Calculated properties

Calculations on KTlFe2Br8 in P-1 with r²SCAN+U+rVV10 yield an effective mass of electrons of 6.70 m_0.
Calculations on Na2Co2MnO6 in C2/m with r²SCAN+U yield an effective mass of electrons of 2.60 m_0.
Calculations on HfNa2Np2S6 in C2/m with r2SCAN meta-GGA yield an effective mass of electrons of 0.49 m_0.
Calculations on Sr2CdZrS5 in Cmc21 with r2SCAN meta-GGA yield an effective mass of electrons of 0.67 m_0.
With r²SCAN+rVV10, we obtain for C6H4CuN2O10 in C2/c an effective mass of electrons of 8.40 m_0.
With r²SCAN+rVV10, we obtain for Cl2OPu in Immm an effective mass of electrons of 3.40 m_0.
With r2SCAN meta-GGA, we obtain for Ba2In2O5 in P4/mmm an effective mass of electrons of 0.23 m_0.
Calculations on AuGdTe2 in P-421m with r²SCAN+rVV10 yield an effective mass of electrons of 0.28 m_0.
Calculations on C10H20Cl2CuN4O10 in P-1 with r²SCAN+rVV10 yield an effective mass of electrons of 22.00 m_0.
With r2SCAN meta-GGA, we obtain for SiO2 in Cmce an effective mass of electrons of 0.61 m_0. Experiment gives SiO2 (amorphous) an electron mass of 0.5 m_e (film, tunnelling effective mass, thermally grown thin oxide, Fowler-Nordheim tunnelling).
With r2SCAN meta-GGA, we obtain for CaLaO6SbSr in Pc an effective mass of electrons of 0.68 m_0.
With r²SCAN+rVV10, we obtain for Au2Cs2Se3 in C2/c an effective mass of electrons of 0.97 m_0.